Simulation summary

At the r²SCAN ΔSCF on r²SCAN+rVV10 geometries level, a surface Zn atom (bonded to 3 O, and to O of the adsorbate; 0.9 Å below the adsorbate-free surface's top heavy atom) beside the adsorbed product of the step O-AlMeCl* + H2O → O-AlCl(OH)* + CH4 (earlier: AlMe2Cl monomer binds at O-H and loses Me as CH4) on amorphous InGaZnO4 surface at a coverage of 6.9 OH per nm² (θ = 0.86 nm⁻²) (remark: its lab check passed, but had no case like this; one small patch, and a learned potential made the glass; the surface is metastable, as it has a lower form; the product may have lower forms) shows a Zn 2p3/2 binding energy shift relative to the substrate peak of 0.66 eV, an initial-state component of the Zn 2p3/2 binding energy shift with respect to the substrate line of 0.33 eV and a Zn 2p3/2 final-state shift vs. the substrate line of 0.33 eV. At the HSE06 on r²SCAN geometries level, V_Ge at the 30° Shockley partial dislocation line in germanium (Fd-3m) (Burgers vector 1/6⟨112⟩, line along ⟨110⟩, glide plane (111), core structure: glide set, with its core atoms paired along the line, one defect per 16.1 Å of line) (remark: the same calculation in r2SCAN missed its lab check in Si; an electronic state is unsure) shows an E_b to the dislocation (E_b > 0 attractive), E_F at midgap, q_core = -1, q_bulk = -2 of 1.33 eV, an E_b to the dislocation (q = 0, E_b > 0 attractive) of 1.46 eV, an E_b to the dislocation (q = -1, E_b > 0 attractive) of 1.38 eV and an E_b to the dislocation (q = -2, E_b > 0 attractive) of 1.22 eV. At the LC-ωPBE-D3(BJ)/SMD//B3LYP-D4 level, aqueous-phase scission of the indium–arsenic bond in InCl2(H2O)-AsH2 (a molecular model for InAs) by HF (3 extra explicit H2O, [etchant] = 1 M, incoming ligand coordinates to the metal first) (remark: this method missed its lab check; includes the metal's uptake of water; the metal may hold too few waters) shows a reactant-complex free energy at 25 °C, referenced to the free reactants of 12.3 kJ/mol, a ΔG‡(TS1) vs. separated reactants (In–F formation + H transfer, 25 °C) of 30.5 kJ/mol, a ΔG(INT1) at 25 °C relative to separated reactants (scissile bond intact, incoming non-water ligand coordinated to the metal) of 13.8 kJ/mol, a Gibbs free energy of the second transition state (H transfer) relative to the separated reactants at 25 °C of 50.5 kJ/mol, a relative Gibbs energy ΔG of INT2 (bond uncleaved, incoming non-water group bound to the metal, 25 °C, separated reactants as zero) of 6.4 kJ/mol and a Gibbs energy ΔG of the post-reactive complex relative to the reactants at infinite separation (25 °C) of 17.2 kJ/mol. According to rev-vdW-DF2//r²SCAN+rVV10, the reaction O-H* + Ru(dmbd)(CO)3 → O-Ru(CO)3(dmbd·H)* (Ru(dmbd)(CO)3 = tricarbonyl(2,3-dimethylbutadiene)ruthenium) at a full inhibitor layer of trimethoxy(propyl)silane (bound by Si(nPr)(OMe)3 + H* → SiC5H13O2* + CH4O; 2.8 per nm²) on a-SiO2 with a surface OH coverage of 4.1 per nm² (slab cell with a surface area of 1.45 nm²) (remark: not checked against measurements; from a constrained structure, not a true saddle; one patch of a glass that a learned potential made; the slab has a lower form) has a ΔE‡ relative to the separated reactants of 5.11 eV and a surface reaction barrier starting from the adsorbed state of 5.67 eV. According to ωB97M-V//ωB97X-D3(BJ), Cl⁺ fragment ion production via e⁻ + TeCl(NH2) → Te(NH2) + Cl⁺ + 2e⁻ in the gas phase (remark: not checked against measurements) has a 0 K thermochemical limit for the reaction of 15.74 eV. At the r²SCAN+rVV10 on rescaled r²SCAN geometries level, nitrogen trapped by the titanium vacancy in titanium aluminide (P4/mmm) (N coordinated by 2 Al and 3 Ti) (remark: not checked against measurements; run without spin, though r2SCAN would give the crystal moments; a site further from the vacancy may bind it more) shows a binding energy E_b between the vacancy and the N interstitial (zero-point vibrations omitted, positive if binding is favourable) of 0.03 eV and a trapping energy of interstitial nitrogen at the vacancy (positive if trapping is favourable, including r2SCAN zero-point energy) of 0.04 eV. According to r2SCAN, diffusion of the pair of substitutional S and a vacancy on Rh sites in bulk CsCl-type RhAl (remark: not checked against measurements) has a barrier to migration of 3.48 eV. At the scalar-relativistic r²SCAN level, a pair of neutral H and Cr atoms in vacuum (in the lowest electronic state located) shows an energy of the highest occupied orbital at an internuclear distance of 0.6 Å of -3.06 eV, an energy of the highest occupied orbital at an internuclear distance of 0.7 Å of -3.29 eV, an energy of the highest occupied orbital at an internuclear distance of 0.8 Å of -3.52 eV, an energy of the highest occupied orbital at an internuclear distance of 0.9 Å of -3.72 eV, an energy of the highest occupied orbital at an internuclear distance of 1 Å of -3.91 eV and an energy of the highest occupied orbital at an internuclear distance of 1.1 Å of -4.08 eV. At the r2SCAN level, an H atom (neighbours Zn at 1.73 Å (which has 3 O), In at 1.95 Å (4 O), In at 2.28 Å (5 O); nearest O at 2.87 and 2.89 Å) at an O vacancy holding one H (charge -1; as H on metal; the missing O was bonded to 3 In and 1 Zn; nearest metals Zn at 1.9 Å, In at 2.2 Å, In at 2.2 Å, In at 2.8 Å and Zn at 3.5 Å) in a-InGaZnO (In:Ga:Zn = 2:1:1) (remark: such values missed their lab check, which had only other elements; a learned potential made the glass; it may ionize in a larger cell; metals trap two of the electrons, and in HSE06 such forms are almost never as stable as charge +1) shows a C_Q(²H) of 0.040 MHz and a η (EFG) of 0.64. According to r²SCAN+rVV10, HCOOH on unpassivated, bare Cu(111) (molecularly adsorbed at 1.14 per nm²) (remark: this method missed its lab check) has an E_ads (negative for stable adsorption) of -0.60 eV. At the a collision-limit estimate on ωB97M-V//PBE0-D3(BJ) level, the gas-phase reaction GeH2 → GeH + H (remark: not checked against measurements) shows a common logarithm of an upper bound on the high-pressure-limit rate constant in s⁻¹ at 200 °C of -15.7, a common logarithm of an upper bound on the high-pressure-limit rate constant in s⁻¹ at 300 °C of -10.2 and a common logarithm of an upper bound on the high-pressure-limit rate constant in s⁻¹ at 400 °C of -6.3. At the r2SCAN level, YIr2Si2 (I4/mmm) (r2SCAN structure) shows a ballistic-limit conductance per cross-sectional area, current crossing the (001) plane of 0.544 ×10¹⁵ S/m², a ballistic-limit conductance per cross-sectional area, current crossing the (100) plane of 0.388 ×10¹⁵ S/m², a ballistic-limit conductance per cross-sectional area, current crossing the (110) plane of 0.371 ×10¹⁵ S/m², a ballistic-limit conductance per cross-sectional area, current crossing the (101) plane of 0.417 ×10¹⁵ S/m² and a ballistic-limit conductance per cross-sectional area, current crossing the (111) plane of 0.397 ×10¹⁵ S/m².